{"formula": "K2TiMoO6", "sg": "P4/mmm", "case": "at 10 GPa", "xc": "DFT (r2SCAN)", "change in volume [%]": -4.942}
{"formula": "SbTe3", "sg": "R3m", "case": "at 8 GPa", "xc": "DFT-PBEsol", "change in volume [%]": -13.37}
{"formula": "chalcopyrite magnesium silicon nitride", "case": "P = 7.5 GPa", "xc": "DFT-PBE", "change in volume [%]": -3.944}
{"formula": "tetragonal LaGdV2O6", "sg": "#123", "case": "P = 4 GPa", "xc": "DFT-PBE", "remark": "not the ground state", "change in volume [%]": -2.757}
{"formula": "hexagonal dinickel germanide", "sg": "#194", "case": "P = 10 GPa", "xc": "DFT (r2SCAN)", "change in volume [%]": -4.463}
{"formula": "tetragonal Ca2TiCrO6", "sg": "#123", "case": "P = 8 GPa", "xc": "DFT-PBE", "change in volume [%]": -4.027}
{"formula": "D022 TiAl3", "sg": "I4/mmm", "case": "at 3 GPa", "xc": "DFT-PBEsol", "change in volume [%]": -2.523}
{"formula": "Cd3B2Pb3C2", "sg": "P-6m2", "case": "at 4 GPa", "xc": "DFT-PBE", "change in volume [%]": -5.349}